First-principles data

r2SCAN run on orthorhombic rubidium platinum sulfide (Rb2Pt3S4) [No. 69], temperature: 300 finished: lattice thermal conductivity in its best direction at 300 K by the Boltzmann equation in r2SCAN = 3.49 W/(m K), mean lattice thermal conductivity with one isotope of each element at 300 K by the Boltzmann equation in r2SCAN = 2.24 W/(m K), share of the heat-carrying phonons' scattering that is by four-phonon collisions at 300 K by the Boltzmann equation in r2SCAN = 19.8 %, free path beyond which half of the heat is carried at 300 K by the Boltzmann equation in r2SCAN = 10.5 nm, lattice thermal conductivity along a at 300 K by the Boltzmann equation in r2SCAN = 3.49 W/(m K), lattice thermal conductivity along b at 300 K by the Boltzmann equation in r2SCAN = 2.81 W/(m K)
r2SCAN run on stannite CdCu2SiTe4 [No. 121], temperature: 300 finished: lattice thermal conductivity in its best direction at 300 K by the Boltzmann equation in r2SCAN = 5.17 W/(m K), mean lattice thermal conductivity with one isotope of each element at 300 K by the Boltzmann equation in r2SCAN = 4.93 W/(m K), share of the heat-carrying phonons' scattering that is by four-phonon collisions at 300 K by the Boltzmann equation in r2SCAN = 16.9 %, free path beyond which half of the heat is carried at 300 K by the Boltzmann equation in r2SCAN = 117.8 nm, lattice thermal conductivity along a at 300 K by the Boltzmann equation in r2SCAN = 5.17 W/(m K), lattice thermal conductivity along b at 300 K by the Boltzmann equation in r2SCAN = 5.17 W/(m K)
r2SCAN run on monoclinic copper cadmium gallium sulfide (CuCd2GaS4) [No. 8] finished: lattice thermal conductivity in its best direction at 300 K by the Boltzmann equation in r2SCAN = 3.05 W/(m K)
r2SCAN run on tetragonal B2AsP [No. 115], temperature: 300 finished: lattice thermal conductivity in its best direction at 300 K by the Boltzmann equation in r2SCAN = 441.15 W/(m K), mean lattice thermal conductivity with one isotope of each element at 300 K by the Boltzmann equation in r2SCAN = 437.19 W/(m K), share of the heat-carrying phonons' scattering that is by four-phonon collisions at 300 K by the Boltzmann equation in r2SCAN = 4.4 %, free path beyond which half of the heat is carried at 300 K by the Boltzmann equation in r2SCAN = 750.1 nm, lattice thermal conductivity along a at 300 K by the Boltzmann equation in r2SCAN = 441.15 W/(m K), lattice thermal conductivity along b at 300 K by the Boltzmann equation in r2SCAN = 441.15 W/(m K)
r2SCAN+rVV10 run on monoclinic tungsten molybdenum telluride (WMoTe4) [No. 8], temperature: 300 finished: lattice thermal conductivity in its best direction at 300 K by the Boltzmann equation in r2SCAN = 17.85 W/(m K), mean lattice thermal conductivity with one isotope of each element at 300 K by the Boltzmann equation in r2SCAN = 11.94 W/(m K), share of the heat-carrying phonons' scattering that is by four-phonon collisions at 300 K by the Boltzmann equation in r2SCAN = 2.9 %, free path beyond which half of the heat is carried at 300 K by the Boltzmann equation in r2SCAN = 180.0 nm, lattice thermal conductivity along a at 300 K by the Boltzmann equation in r2SCAN = 17.85 W/(m K), lattice thermal conductivity along b at 300 K by the Boltzmann equation in r2SCAN = 15.24 W/(m K)
r2SCAN run on orthorhombic LaSiP3 [No. 33], temperature: 300 finished: lattice thermal conductivity in its best direction at 300 K by the Boltzmann equation in r2SCAN = 8.37 W/(m K), mean lattice thermal conductivity with one isotope of each element at 300 K by the Boltzmann equation in r2SCAN = 5.59 W/(m K), share of the heat-carrying phonons' scattering that is by four-phonon collisions at 300 K by the Boltzmann equation in r2SCAN = 4.2 %, free path beyond which half of the heat is carried at 300 K by the Boltzmann equation in r2SCAN = 55.9 nm, lattice thermal conductivity along a at 300 K by the Boltzmann equation in r2SCAN = 5.25 W/(m K), lattice thermal conductivity along b at 300 K by the Boltzmann equation in r2SCAN = 2.85 W/(m K)
r2SCAN run on orthorhombic gallium tantalum oxide (GaTaO4) [No. 30] finished: lattice thermal conductivity in its best direction at 300 K by the Boltzmann equation in r2SCAN = 7.59 W/(m K)
r2SCAN+rVV10 run on tetragonal magnesium beryllium sulfide (MgBe4S5) [No. 82], temperature: 300 finished: lattice thermal conductivity in its best direction at 300 K by the Boltzmann equation in r2SCAN = 35.18 W/(m K), mean lattice thermal conductivity with one isotope of each element at 300 K by the Boltzmann equation in r2SCAN = 35.90 W/(m K), share of the heat-carrying phonons' scattering that is by four-phonon collisions at 300 K by the Boltzmann equation in r2SCAN = 4.0 %, free path beyond which half of the heat is carried at 300 K by the Boltzmann equation in r2SCAN = 172.4 nm, lattice thermal conductivity along a at 300 K by the Boltzmann equation in r2SCAN = 35.18 W/(m K), lattice thermal conductivity along b at 300 K by the Boltzmann equation in r2SCAN = 35.18 W/(m K)
r2SCAN+rVV10 run on monoclinic gadolinium cobalt iridium boride (Gd2CoIrB4) [No. 11], temperature: 300 (remark: without scattering by spins) finished: lattice thermal conductivity in its best direction at 300 K by the Boltzmann equation in r2SCAN = 19.50 W/(m K), mean lattice thermal conductivity with one isotope of each element at 300 K by the Boltzmann equation in r2SCAN = 18.22 W/(m K), lattice thermal conductivity along a at 300 K by the Boltzmann equation in r2SCAN = 14.70 W/(m K), lattice thermal conductivity along b at 300 K by the Boltzmann equation in r2SCAN = 19.50 W/(m K), lattice thermal conductivity along c at 300 K by the Boltzmann equation in r2SCAN = 17.36 W/(m K)
r2SCAN+rVV10 run on rhombohedral InSbTeSe2 [No. 160], temperature: 300 finished: lattice thermal conductivity in its best direction at 300 K by the Boltzmann equation in r2SCAN = 1.39 W/(m K), mean lattice thermal conductivity with one isotope of each element at 300 K by the Boltzmann equation in r2SCAN = 1.09 W/(m K), share of the heat-carrying phonons' scattering that is by four-phonon collisions at 300 K by the Boltzmann equation in r2SCAN = 9.8 %, free path beyond which half of the heat is carried at 300 K by the Boltzmann equation in r2SCAN = 17.7 nm, lattice thermal conductivity along a at 300 K by the Boltzmann equation in r2SCAN = 1.39 W/(m K), lattice thermal conductivity along b at 300 K by the Boltzmann equation in r2SCAN = 1.39 W/(m K)
r2SCAN run on NaInSn3Ge2 [P21212], temperature: 300 finished: lattice thermal conductivity in its best direction at 300 K by the Boltzmann equation in r2SCAN = 1.93 W/(m K), mean lattice thermal conductivity with one isotope of each element at 300 K by the Boltzmann equation in r2SCAN = 1.66 W/(m K), share of the heat-carrying phonons' scattering that is by four-phonon collisions at 300 K by the Boltzmann equation in r2SCAN = 11.5 %, free path beyond which half of the heat is carried at 300 K by the Boltzmann equation in r2SCAN = 85.3 nm, lattice thermal conductivity along a at 300 K by the Boltzmann equation in r2SCAN = 1.64 W/(m K), lattice thermal conductivity along b at 300 K by the Boltzmann equation in r2SCAN = 1.93 W/(m K)
r2SCAN run on K2SiS4 [P-1], temperature: 300 finished: lattice thermal conductivity in its best direction at 300 K by the Boltzmann equation in r2SCAN = 0.59 W/(m K), mean lattice thermal conductivity with one isotope of each element at 300 K by the Boltzmann equation in r2SCAN = 0.49 W/(m K), share of the heat-carrying phonons' scattering that is by four-phonon collisions at 300 K by the Boltzmann equation in r2SCAN = 20.4 %, free path beyond which half of the heat is carried at 300 K by the Boltzmann equation in r2SCAN = 7.8 nm, lattice thermal conductivity along a at 300 K by the Boltzmann equation in r2SCAN = 0.39 W/(m K), lattice thermal conductivity along b at 300 K by the Boltzmann equation in r2SCAN = 0.50 W/(m K)
r2SCAN+rVV10 run on monoclinic magnesium beryllium selenide (MgBe2Se3) [No. 9], temperature: 300, grain: 20 finished: lattice thermal conductivity in its best direction at 300 K by the Boltzmann equation in r2SCAN = 19.82 W/(m K), mean lattice thermal conductivity with one isotope of each element at 300 K by the Boltzmann equation in r2SCAN = 21.51 W/(m K), share of the heat-carrying phonons' scattering that is by four-phonon collisions at 300 K by the Boltzmann equation in r2SCAN = 7.0 %, free path beyond which half of the heat is carried at 300 K by the Boltzmann equation in r2SCAN = 149.5 nm, lattice thermal conductivity along a at 300 K by the Boltzmann equation in r2SCAN = 19.81 W/(m K), lattice thermal conductivity along b at 300 K by the Boltzmann equation in r2SCAN = 18.93 W/(m K)
r2SCAN run on SmYbHf2Si8C3N11 [P1] finished: lattice thermal conductivity in its best direction at 300 K by the Boltzmann equation in r2SCAN = 2.05 W/(m K)
r2SCAN run on CuBe2BS4 [Pmn21], temperature: 300 finished: lattice thermal conductivity in its best direction at 300 K by the Boltzmann equation in r2SCAN = 19.55 W/(m K), mean lattice thermal conductivity with one isotope of each element at 300 K by the Boltzmann equation in r2SCAN = 18.02 W/(m K), share of the heat-carrying phonons' scattering that is by four-phonon collisions at 300 K by the Boltzmann equation in r2SCAN = 5.2 %, free path beyond which half of the heat is carried at 300 K by the Boltzmann equation in r2SCAN = 311.2 nm, lattice thermal conductivity along a at 300 K by the Boltzmann equation in r2SCAN = 17.65 W/(m K), lattice thermal conductivity along b at 300 K by the Boltzmann equation in r2SCAN = 16.08 W/(m K)
r2SCAN run on 4H-SiC [No. 186], temperature: 300, grain: 20 finished: lattice thermal conductivity in its best direction at 300 K by the Boltzmann equation in r2SCAN = 429.51 W/(m K), mean lattice thermal conductivity with one isotope of each element at 300 K by the Boltzmann equation in r2SCAN = 451.39 W/(m K), share of the heat-carrying phonons' scattering that is by four-phonon collisions at 300 K by the Boltzmann equation in r2SCAN = 1.1 %, free path beyond which half of the heat is carried at 300 K by the Boltzmann equation in r2SCAN = 729.6 nm, lattice thermal conductivity along a at 300 K by the Boltzmann equation in r2SCAN = 429.51 W/(m K), lattice thermal conductivity along b at 300 K by the Boltzmann equation in r2SCAN = 429.51 W/(m K) [experiment: thermal conductivity 4.8 W/(cm K) (4H, single crystal, 5e+15 carriers per cm³, in the basal plane, 298 K, n-type, steady-state temperature difference)]